When AgCuZnSiTe$_4$ in I$\bar{4}$ is calculated with r2SCAN (remark: without LO-TO splitting), the highest zone-center phonon frequency is 340 cm⁻¹.
We ran TASK on NaYSeTe in I2$_1$2$_1$2$_1$ (ε$_{biax}$ = +0.8% in the (001) plane) and found that its computed band gap is 3.29 eV.
When MgNiAgIn intermetallic in F$\bar{4}$3m is calculated with PBEsol, the density of states within about 0.2 eV of the Fermi level is 0.385 states/eV per atom, the mean Fermi velocity is 8.807 10⁵ m/s, the shear modulus (Hill average) is 32.72 GPa, the Young's modulus (Hill average) is 88.65 GPa, the elastic constant C11 is 117.8 GPa and the elastic constant C12 is 93.59 GPa.
When Cd$_2$In$_2$O$_5$ (cadmium indium oxide) in R3m is calculated with PBEsol (remark: doubtful: the gap is so narrow that the bands may be crossed or inverted), the computed band gap is 0.13 eV.
When TiV2MoO6 in R3 is calculated with PBEsol, the shear modulus (Hill average) is 60.81 GPa, the Young's modulus (Hill average) is 167.2 GPa, the elastic constant C11 is 257.3 GPa, the elastic constant C12 is 171.6 GPa, the elastic constant C13 is 204.7 GPa and the elastic constant C33 is 396.0 GPa.
We ran HSE06+D3(BJ) on TeSe$_3$O$_8$ in Ama2 and found that its volume is 14.7 Å³ per atom.
We ran PBEsol on RbAg$_2$F$_3$ (rubidium silver fluoride) in Immm and found that its density is 5.829 g/cm³, its mean distance to the nearest neighbour is 2.407 Å, its lattice constant a is 3.444 Å, its lattice constant b is 4.714 Å, its lattice constant c is 12.57 Å and its mean distance from the Ag site to its 5 nearest neighbours is 2.385 Å.
We ran PBEsol on Ba2SrCa in Cmm2 and found that its formation energy is 0.02 eV per atom.
When HfTe (hafnium telluride) in P$\bar{6}$m2 is calculated with RPA@r2SCAN, the formation energy is -0.76 eV per atom.
We ran r2SCAN on Mg$_2$Pd intermetallic in I4/mcm and found that its volume is 18.8 Å³ per atom.
When LiNbO3-type MgTiO$_3$ in R3c is calculated with revTPSS, the hole mass (harmonic mean over directions) is 1.840 m_e.
When MgVO$_3$ (magnesium vanadium oxide) in Cmcm (under biaxial strain of +1.6% in the (100) plane, other dimensions fixed) is calculated with LDA, the largest spin moment on one atom is 1.111 μB.
We ran PBEsol on Mo5WCo2 in P-4m2 and found that its bulk modulus is 275 GPa.
We ran PBEsol on Zr$_3$Ti$_3$Sn$_2$P (zirconium titanium tin phosphide) in P$\bar{6}$2m and found that its computed band gap is 0.00 eV.
We ran MS1 on ZrNbSi$_2$As$_2$ in P4mm and found that its volume is 16.9 Å³ per atom.
We ran HSE06 on MgTiZrPd in Cmm2 and found that its volume is 18.9 Å³ per atom.